| crystal | space group | case | theory | remark | lowest zone-center optical phonon frequency (negative if imaginary) [cm-1] |
|---|---|---|---|---|---|
| rhombohedral RbBiCl6 | R-3m | - | PET-OMat-S (machine-learned potential) | - | -43.77 |
| monoclinic Hg3Zn4Te7 | Cm | - | Stillinger-Weber (force field) | - | 34.26 |
| orthorhombic Hf2ZnO | Cmcm | - | SevenNet-l3i5 (machine-learned potential) | doubtful: it relaxed to a cell whose proportions differ from the given one's by over 8% | 55.74 |
| Hf2AlC MAX phase | P63/mmc | - | optB88-vdW | - | 63.22 |
| tetragonal Pt5Al | P4/mmm | - | PBEsol | - | 52.45 |
| Co8Pt | I4/mmm | - | MEAM (force field) | - | 131.6 |
| tetragonal Sc3Li4 | I4/mmm | - | PBEsol | - | 69.21 |
| tetragonal Ti5MnRh4 | P4/mmm | - | PBEsol | - | 45.94 |
| monoclinic Bi2SbS2 | C2/m | - | MACE-MPA-0 (machine-learned potential) | - | 31.80 |
| rhombohedral InAl4PAs4 | R3m | - | MACE-MPA-0 (machine-learned potential) | - | 39.66 |
| triclinic C18H14O2Se2 | P-1 | external pressure of 4 GPa | rVV10 | - | 60.13 |
| orthorhombic Pd5Bi | Cmme | - | r2SCAN | - | 43.66 |
| rhombohedral BaPbBr | R-3m | - | vdW-DF-cx | - | 52.90 |
| tetragonal FeSc2Si2 | P4/mbm | - | PET-OMat-S (machine-learned potential) | - | 68.27 |
| monoclinic C28H18N2O2 | P2_1/c | external pressure of 4.5 GPa | MACE-MPA-0+D3(BJ) (machine-learned potential) | doubtful: it relaxed to a cell whose proportions differ from the given one's by over 8% | 14.31 |
| perovskite KUO3 | - | - | r2SCAN | doubtful | 120.2 |